{"compound": "a-In-Zn-O (cation ratio In:Zn = 1:5)", "system": "O atom (bonded to 1 In and 3 Zn; 3.51 Å from the defect) at an O vacancy (charge +2; the missing O was bonded to 3 In; nearest metals In at 2.1 Å, In at 2.3 Å, In at 2.9 Å, Zn at 2.9 Å and Zn at 3.1 Å)", "method": "HSE06 on r²SCAN geometries", "remark": "such values missed their lab check; a learned potential made the glass; includes a lasting rearrangement of the glass", "oxygen-17 quadrupolar coupling C_Q [MHz]": 1.87}
{"compound": "GaP", "system": "hydrogen interstitial (Hᵢ), global-minimum configuration found for each charge state", "method": "DD-r²SCAN", "remark": "not checked against measurements", "ΔV_rel (q = +1, E_F = E_V) [Å^3]": 11.5, "defect relaxation volume in charge state +1 at E_F = E_CBM [Å^3]": 8.6, "dE_f/dε_∥ ((001) biaxial strain, tension positive, charge state +1, E_F = E_VBM) [meV/%]": -74, "minimum ∂E_form/∂ε over orientations, uniaxial tension along [110] with lateral relaxation, charge state +1, Fermi level at E_v [meV/%]": -53, "formation energy change per unit tensile strain under [110] uniaxial stress, highest value over orientations, q = +1, E_F at the valence band maximum [meV/%]": -20}
{"compound": "gas-phase O⁺ formation via e⁻ + PbO → Pb + O⁺ + 2e⁻", "method": "B2GP-PLYP-D3(BJ)//ωB97X-D3(BJ)", "remark": "not checked against measurements; an atom's spin-orbit lowering may be too small", "reaction threshold energy from thermochemistry at 0 K [eV]": 17.89}
{"compound": "wurtzite GaN", "space_group": "P63mc", "system": "Fe on Ga's site next to interstitial H, charge 0, Cs symmetry, local vibrational mode: the 2nd highest of 4, a bend or wag of H across its bond to N", "method": "PBEsol at r²SCAN's lattice", "harmonic wavenumber [cm^-1]": 875}